Simulation summary

Within CCSD(T)//ωB97X-D3(BJ), ion-pair production in the gas phase (e + CH₂FCF₃ → CF₃CHF⁺ + H⁻ + e) (parent molecule: 1,1,1,2-tetrafluoroethane) (remark: not checked against measurements) is found to have an Eth (thermochemical, 0 K) of 13.24 eV. the gas-phase dissociative ionization e⁻ + CoCp(NH3) → Co(NH3)⁺ + Cp + 2 e⁻ was studied in ωB97M-V//ωB97X-D3(BJ) (remark: not checked against measurements; an electronic state is unsure), where its Eth (thermochemical, 0 K) equals 9.31 eV.